Simulation summary

crystal & symmetry & system & method & remark & result \\
\hline
vanadium chromium gallium oxide (V₂CrGaO₆) & #146 & - & hybrid DFT (HSE06) & doubtful & calculated largest gap near EF 2.547 eV \\
Sc3AuIn2 & P4/mmm & (101) surface, 12.7 Å film & vdW-DF3-opt1 & - & density of states within about 0.2 eV of the Fermi energy 0.772 states/eV per atom \\
LaRhNiSi2 & I-4m2 & (100) surface, 6.1 Å film & DFT (PBEsol) & - & surface energy per unit area 1.6 J m⁻² \\
Hf-In compound Hf₃In₄ & #127 & Y_Hf center (10-fold site), 1/12 substitution & TM & - & density of states within about 0.4 eV of the Fermi energy 0.657 states/eV per atom \\
Pt2SnSi2 & P63/mmc & As substituting for Sn, 1 in 8 & r²SCAN+SOC & doubtful: it includes the strain energy of another functional's geometry & substitution energy 0.9 eV \\
GeSi₇ & #115 & neutral V_Ge center, 64-atom supercell & DFT (LDA) & doubtful & total magnetic moment per cell 0.243 μ_B; max. atomic spin moment ms 0.034 μ_B \\
Ga₄Al₃N₅P₂ & #8 & Hg_Ga center (site 3 of 4), 1/8 substitution & DFT (r2SCAN) & - & substitution energy 3.5 eV \\
barium strontium cadmium arsenide (BaSrCdAs₂) & #36 & (110) surface plane, 8.7 Å thick layer & CHGNet 0.3.0+D3(BJ) (machine-learned potential) & - & surface energy per unit area 0.7 J m⁻² \\
Sc-Ta-Fe compound ScTa₂Fe₉ & #12 & Pb_Ta center, 1/6 substitution & DFT (PBEsol) & - & density of states within about 0.4 eV of the Fermi energy 1.094 states/eV per atom; degree of spin polarisation around EF -6.82 %; total magnetic moment per cell 39.09 μ_B; max. atomic spin moment ms 1.955 μ_B \\
indium gallium zinc oxide & #160 & Co_Ga center, 1/4 substitution & vdW-DF2 & doubtful: it includes the strain energy of another functional's geometry & substitution energy 2.0 eV \\
Al7P5As2 & Cm & - & optB86b-vdW & - & calculated largest gap near EF 1.450 eV; calculated E_gap (HOMO-LUMO) 1.450 eV \\
Y-Pd-Zn compound Y₃Pd₂Zn & #164 & neutral V_Y center (next to 7 Pd, 6 Y and 1 Zn), 36-atom supercell, elemental reference states & PET-MAD-S 1.6 (machine-learned potential) & - & E_form 1.2 eV \\
Y-Pt-Ag compound YPtAg & #63 & - & hybrid DFT (HSE06) & - & calculated energy band gap 0.0 eV \\
LaScZn4 & F-43m & - & rev-vdW-DF2 & - & density of states within about 0.4 eV of the Fermi energy 0.753 states/eV per atom \\
SrGeF & #166 & - & PET-MAD-S 1.6 (machine-learned potential) & - & formation enthalpy -2.4 eV atom⁻¹ \\
W₂ReS₃Se₃ & #8 & isolated sheet, number of layers: 1 & DFT (LDA) & doubtful & WF 3.8 eV \\
iron arsenide (Fe₃As) & #194 & (0001) surface plane, 4.2 Å thick layer & HSE03 & - & WF 4.4 eV \\
strontium copper selenide (SrCu₂Se₂) & #164 & (10-11) surface plane, 9.5 Å thick layer & HISS+SOC & - & E_vac − E_CBM 2.2 eV \\
In₇GaSe₆S₂ & #156 & neutral V_S center (site 2 of 2), 48-atom supercell, elemental reference states & PET-OMat-S+D3(BJ) (machine-learned potential) & - & E_form 2.6 eV \\
Hf₃Zr₃CN₅ & #156 & neutral V_N center (site 5 of 5), 36-atom supercell & DFT (PBEsol) & - & density of states within about 0.4 eV of the Fermi energy 0.269 states/eV per atom \\
Sc2Ir3Sn2 & R3m & neutral Sc-on-Sn antisite (7-fold site), 28-atom cell & DFT (LDA) & - & density of states within about 0.4 eV of the Fermi energy 0.451 states/eV per atom \\
YPd2ZnGa2 & P-3m1 & (11-20) surface, 8.5 Å film & DFT (r2SCAN) & doubtful & density of states within about 0.2 eV of the Fermi energy 0.444 states/eV per atom \\
CoCu7 & P21/m & (010) surface, 6.2 Å film & DFT (PBEsol) & - & ⟨dNN⟩ 2.410 angstrom; slab thickness between the outermost nuclei 4.864 angstrom; minimum interatomic distance 2.234 angstrom \\
Ti-Ta-Ru-Co compound TiTa₃RuCo₇ & #160 & Cu_Ru center, 1/4 substitution & DFT (PBEsol) & doubtful & total magnetic moment per cell 3.999 μ_B \\
SrAuCuGe2 & I-4m2 & Al substituting for Ge, 1 in 10 & DFT (r2SCAN) & - & density of states within about 0.4 eV of the Fermi energy 0.325 states/eV per atom \\
Sc-Rh-Cu compound Sc₄Rh₃Cu & #123 & (110) surface plane, 4.5 Å thick layer & r²SCAN+SOC & - & density of states within about 0.2 eV of the Fermi energy 0.509 states/eV per atom \\
CoTeMoO₆ & - & neutral V_O center (1-fold site) in a sheet, 36-atom supercell & DFT (PBEsol) & not the ground state; doubtful & E_vac − E_CBM 4.9 eV \\
Al₃NPAs & #1 & Si_P center (site 2 of 2), 1/8 substitution & PET-MAD-S 1.6 (machine-learned potential) & - & substitution energy 2.4 eV \\
AlB₇Sb₈ & #44 & - & LAK & - & me* 0.24 m_e \\
magnesium cadmium zinc oxide (Mg₃Cd₂Zn₃O₈) & #156 & neutral Zn_Cd center (site 1 of 2), 64-atom supercell, elemental reference states & DFT (PBEsol) & - & E_form -1.1 eV \\
barium tantalum oxide (Ba₂Ta₂O₇) & #63 & K_Ba center (12-fold site), 1/8 substitution & r²SCAN+D3(BJ) & - & substitution energy 4.8 eV \\
VWGeSi₃ & #38 & Mo_W center, 1/6 substitution & hybrid DFT (HSE06) & - & substitution energy -0.5 eV \\